tetrataenite (FeNi), (110) facet, t_film = 7.0 Å / GGA-PBEsol / average nearest-neighbor distance ⟨dNN⟩: 2.444 Å / distance between the top and bottom atomic planes of the slab: 5.277 Å / shortest interatomic distance: 2.432 Å